At the r2SCAN+rVV10 level, the etch step (*Ge)(*GeH)(*Si)Si(OH) + HCl(g) → (*Ge)(*Si)SiCl(OH) + *GeH2 (HCl breaking the Si-Ge dimer bond) on slab of Si0.5Ge0.5(100) with OH and H bonded to the Si and Ge atoms of each dimer, respectively, on alternating sides of the row (Si site, nearest neighbors before the step: O 1.66 Å, Si 2.36 Å, Ge 2.40 Å, Ge 2.46 Å, bond broken: 2.46 Å, cell area: 1.22 nm²) (remark: not checked against measurements; one random arrangement of the alloy) shows a ΔE_ads prior to reaction (< 0 when bound) of -0.47 eV and a reaction energy ΔEr (product relative to isolated reactants) of -1.11 eV.
At the BEEF-vdW + harmonic transition-state theory on rescaled rev-vdW-DF2 geometries and vibrations level, outward nitrogen transport at the (10-11)-oriented ruthenium surface (most weakly bound atom of a 10.6 atoms/nm² N adlayer (7 per cell), the rest remaining adsorbed, from its most stable site at a depth of 2.15–4.3 Å to its most stable subsurface site within 2.15 Å of the surface) (remark: not checked against measurements) shows a log₁₀ rate constant (s⁻¹) at 200 °C of 5.8, a log₁₀ rate constant (s⁻¹) at 300 °C of 7.1 and a log₁₀ rate constant (s⁻¹) at 400 °C of 7.9.
According to r2SCAN, Cr_Si at the 90° Shockley partial in Si (No. 227) (Burgers vector 1/6⟨112⟩, line along ⟨110⟩, glide plane (111), core structure: glide set, with the single-period reconstruction, one defect per 15.4 Å of line) (remark: not checked against measurements) has a (0/-1) transition level above the bulk valence band maximum for the defect at the dislocation core of 0.26 eV and a charge transition level ε(0/-1) in the bulk, relative to the VBM of 0.77 eV.
At the HSE06-D3(BJ)//r2SCAN+rVV10 level, the reaction Cd* + 2 F* + 2 Sn(acac)2(g) → Cd vacancy + Cd(acac)2(g) + 2 SnF(acac)(g) at a top Cd atom (originally bonded to 7 F) on CdF2 (111) surface (1.50 nm² surface cell) (remark: r2SCAN+rVV10 missed its lab check on which materials etch) shows a net reaction energy per atom removed of 2.92 eV.
According to r2SCAN, an O atom (bonded to 2 Ga and 1 Zn at 1.83 to 1.96 Å) in amorphous Ga-Zn oxide (Ga:Zn = 1:1) (defect-free, quenched sample 8) (remark: such values missed their lab check; a learned potential made the glass; the sign means little, as η is near 1) has a C_Q (e²qQ/h) of ¹⁷O of 4.70 MHz and a quadrupolar asymmetry of 0.91.
According to HSE06 on r2SCAN geometries, an H atom (neighbours Zn at 1.64 Å (which has 3 O), Zn at 1.81 Å (3 O); nearest O at 2.67 and 2.72 Å) at an O vacancy holding one H (charge -1; as H on metal; the missing O was bonded to 2 In and 2 Zn; nearest metals Zn at 1.8 Å, Zn at 2.0 Å, In at 2.3 Å, In at 2.7 Å and Zn at 3.4 Å) in amorphous In-Zn oxide (In:Zn = 1:5) (remark: such values missed their lab check, which had only other elements; a learned potential made the glass; it may ionize in a larger cell; metals trap two of the electrons, and in HSE06 such forms are almost never as stable as charge +1) has a ²H C_Q of 0.063 MHz and a quadrupolar asymmetry of 0.31.
According to r2SCAN+rVV10//rev-vdW-DF2, the reaction Hf(CpH)Cl2* → HfCl2* + CpH* on Hf/N-terminated HfN(100) (remark: this method puts whole depositions too far uphill) has a reaction energy E_rxn, non-interacting separate adsorbates of 0.38 eV.
At the HSE06 on r2SCAN geometries level, a single Be impurity atom in fluorosilicate glass (FSG) (SiOF) with 7% F (defect charge 0, ensemble average over cells) (remark: not checked against measurements; the glass is a bond-switching model; charge or spin leaves the guest in some cells; a lower path may be missing) shows a barrier for 10 Å migration out of its deepest site of 3.75 eV.
At the r2SCAN on HSE06 geometries level, the Ga-H pair (Ga_Al–H_i) in theta-Al2O3 (charge 0, spin 1/2, on the Al site with 4 O at a mean 1.77 Å, about C1 symmetry, nucleus: Al with 6 O at 1.82 to 2.02 Å, 4.32 Å from the atom with the most spin) (remark: this charge is never the stable one) shows a ²⁷Al CQ of -5.04 MHz and a Voronoi atomic spin population ρ of 0.005 electrons.
According to r2SCAN, Au-segregated Mo(001)/TiN(001) coincidence interface (one solute atom per 0.79 nm², with TiN strained -0.7% and -0.7% to fit a 8:9 surface-cell match at 45° rotation) (remark: this method missed its lab check; an idealized interface, with no sites tried inside the TiN) has an effect of solute on work of separation, per solute atom, Rice-Wang (positive = cohesion-enhancing, negative = embrittling), TiN-side fracture surface carrying the solute of 2.25 eV and a change in ideal work of separation per unit area on solute segregation, solute remaining on the TiN surface of 0.45 J/m².
According to r2SCAN, wurtzite ZnO with Ca on 25% of the cation sites ((0001) film at -3% biaxial strain, one quasi-random Zn36Ca12O48 cell, lowest unconstrained path found for polarization reversal in 48 formula units) (remark: not checked against measurements) has a ferroelectric switching barrier of 48.2 meV per formula unit.
At the r2SCAN level, an O atom (bonded to 1 In and 2 Ga at 1.84 to 2.19 Å) in amorphous In-Ga-O with In:Ga = 1:5 (non-defective cell, melt-quench realization 4) (remark: such values missed their lab check; a learned potential made the glass) shows a C_Q (e²qQ/h) of ¹⁷O of 6.42 MHz and a quadrupolar asymmetry of 0.33.
According to RPBE//rev-vdW-DF2, Ni(CO)(a) → Ni(a) + CO(a) on the Ni2Al3(10-11) surface terminated by Al (remark: this method puts whole depositions too far uphill) has a reaction energy E_rxn, non-interacting separate adsorbates of 0.84 eV.
At the r2SCAN+rVV10//rev-vdW-DF2 level, cyclo[CH(SiI2)CHCHCHCH](ads) → cyclo[CH(SiI)CHCHCHCH](ads) + I(ads) on Ni/Si-terminated NiSi(010), axes ordered b < a < c (remark: not checked against measurements; a bond is so stretched that an adsorbate may be little more than its pieces) shows a reaction energy E_rxn, non-interacting separate adsorbates of -0.37 eV.
At the r2SCAN ΔSCF on HSE06 geometries level, an O atom (bonded to 1 H at 0.98 Å and 2 Al at 1.85 to 1.89 Å; bonded to the added H; 5.1 Å into the amorphous Al2O3 from the interface at the N face (000-1) of GaN) at interstitial H (charge +1; 5.3 Å into the amorphous Al2O3 from the interface at the N face (000-1) of GaN) in a stack of Al2O3 on GaN(0001) (remark: atoms' shifts narrowly missed their lab check; one small model of the interface; the glass has partly ordered; includes a wider rearrangement of the stack) shows a change in the same atom's O 1s binding energy on introducing the defect of 2.40 eV.
According to HSE06 on r2SCAN geometries, tin replacing silicon at the carbon core of the Lomer edge dislocation in SiC (No. 216) (Burgers vector 1/2⟨110⟩, line along ⟨110⟩, glide plane (001), core structure: 5/7 ring, one defect per 12.3 Å of line) (remark: not checked against measurements; the crystal between the cell's cores is strongly sheared) has a ground-state charge of the core-segregated defect with EF at the middle of the band gap of 0.00 e and a most stable charge state in the bulk with the Fermi level at mid-gap of 0.00 e.
At the HSE06 on r2SCAN geometries level, Ni migration by the vacancy mechanism in HfC (Fm-3m) (on C's site, paired with a vacancy of C) (remark: not checked against measurements; a hybrid on so coarse a k-mesh is unreliable in a metal; activation energies built on it missed their lab check) shows an Em (3D) of 3.14 eV.
At the LAK on r2SCAN geometries level, an O atom (bonded to 4 In; 2.75 Å from the defect) at an O vacancy with one H 3.9 Å away (charge +1; as H on metal; the missing O was bonded to 1 In and 3 Zn; the metals nearest to the vacant site are Zn at 2.0 Å, Zn at 2.1 Å, Zn at 2.4 Å, In at 2.5 Å and In at 3.0 Å) in a-InGaZnO (In:Ga:Zn = 3:1:1) (remark: such values missed their lab check; a learned potential made the glass; the sign means little, as η is near 1) shows a C_Q (e²qQ/h) of ¹⁷O of 1.30 MHz.
At the RPBE on r2SCAN geometries level, the recoil ejection of O from the surface of adsorbate-free IrO2(110) (outward normal impulse on an outermost oxygen atom bound to the surface via 2 iridium neighbors, 1.20 nm² simulation cell at 0 K) (remark: not checked against measurements) shows a rigid dissociation energy for loss of neutral O (no atoms relaxed) of 5.28 eV.
According to RPBE//r2SCAN+rVV10, the reaction InCH3(g) + NH2* → NH(InH(CH3))* (insertion in a surface bond) at a surface Al atom on H-passivated AlN(0001), except at the reaction site (H-covered to 0.75 monolayer, next to an H-covered Al, 1.00 nm² periodic surface cell) (remark: not checked against measurements; a higher saddle may lie on the way; a lower path may exist; the path was followed in a higher electronic state; the surface rearranged as it relaxed) has an activation barrier from the adsorbed state of 2.89 eV, an apparent barrier referenced to separated reactants of 1.21 eV and a reverse activation barrier Ea(rev) of 1.75 eV.
At the binary-encounter-Bethe (BEB) theory on G0W0 levels//ωB97X-D3(BJ) level, gaseous PbO2 (name: lead dioxide) (remark: not checked against measurements; too low, as an outer core shell is left out) shows an electron-impact TICS at 12 eV of 0.209 Å², an electron-impact TICS at 15 eV of 1.24 Å², an electron-impact TICS at 20 eV of 2.86 Å², an electron-impact TICS at 30 eV of 4.97 Å², an electron-impact TICS at 50 eV of 6.80 Å² and an electron-impact TICS at 70 eV of 7.26 Å².
At the rev-vdW-DF2 level, the reaction 1/7 Mo5Si3(s) + SiH4(g) → 5/7 MoSi2(s) + 2 H2(g) (remark: not checked against measurements) shows an electronic energy of reaction of -0.77 eV, a free energy change of the reaction at 200 °C, 1 bar of each gas of -1.26 eV, a free energy change of the reaction at 300 °C, 1 bar of each gas of -1.35 eV and a free energy change of the reaction at 400 °C, 1 bar of each gas of -1.44 eV.
According to transition-state theory with Eckart tunneling on r2SCAN-D4//ωB97X-D3(BJ), the gas-phase proton-transfer reaction RuOF4 + HI → RuOF3I + HF (remark: the same calculation in ωB97M-V missed its lab check on rates; part of the path wasn't followed, so the barrier may be higher) has a log₁₀[k∞(100 °C)/(cm³ molec⁻¹ s⁻¹)] of -17.1, a log₁₀[k∞(200 °C)/(cm³ molec⁻¹ s⁻¹)] of -16.2, a log₁₀[k∞(300 °C)/(cm³ molec⁻¹ s⁻¹)] of -15.6 and a log₁₀[k∞(400 °C)/(cm³ molec⁻¹ s⁻¹)] of -15.1.
At the B3LYP-D4/C-PCM level, TS1 for Ge-O cleavage of GeH(SiH3)2-OH (SiGe cluster model) by HF + H3O⁺ in aqueous solution (3 further explicit waters, etchant at 1 mol/L, its parts already together, associative path; at this point: Ge-F forms and H transfer) shows a d(Ge–O) for the bond to the leaving group of 2.044 angstrom, an imaginary-mode frequency νi (magnitude) of 105 1/cm, an incipient Ge–F bond length of 2.293 angstrom and a bond angle between the attacking and departing groups of 177 °.